Computed values

Formula; Case; Method; Remark; Arrhenius activation energy of molecular desorption (250 °C) [eV]; Log10 of the rate constant of molecular desorption in s⁻¹ (150 °C); Log10 of the rate constant of molecular desorption in s⁻¹ (250 °C); Log10 of the rate constant of molecular desorption in s⁻¹ (350 °C); Log10 of the rate constant of molecular desorption in s⁻¹ (450 °C)
bare a-HfO2; MoF6 adsorbed, 1.19 nm² periodic slab model; transition-state theory on rev-vdW-DF2//r2SCAN+rVV10; "this method missed its lab check on desorption; a lower, reacted state exists; includes a rearrangement of the surface; one patch of a glass that a learned potential made"; 2.32; -10.0; -4.7; -1.1; 1.4